## substitutional H on an O site (H_O) in low-density amorphous InGaZnO4 (5.53 g/cm³), charge +1, with H bonded to Ga at 1.69 Å, Zn at 1.77 Å, and 2.62 Å from the nearest O
r²SCAN results
remark: a learned potential made the glass; this method's wavenumbers just missed their lab check
top harmonic frequency among the H vibrations: 1475 cm^-1
Bader charge of the hydrogen atom: -0.47 e